DFT results

| crystal | space group | functional | result |
|---|---|---|---|
| Y3MgNi14 | R3m, No. 160 | DFT (r2SCAN) | plasma frequency 2.94 eV; RMS Fermi velocity 2.35 ×10⁵ m/s; product of resistivity and mean free path 15.4 ×10⁻¹⁶ Ω m²; ωp,min 2.41 eV; Drude plasma energy (maximum over directions) 3.17 eV; ρλ product along the best axis 13.5 ×10⁻¹⁶ Ω m² |
| C12H8N2O6U | Cc, No. 9 | r2SCAN+rVV10 | bulk/shear modulus ratio 2.16; longitudinal sound velocity 3.07 km/s; transverse sound velocity 1.64 km/s; vm 1.84 km/s; Debye temperature θD 250 K; minimum lattice contribution to the thermal conductivity 0.74 W/(m K) |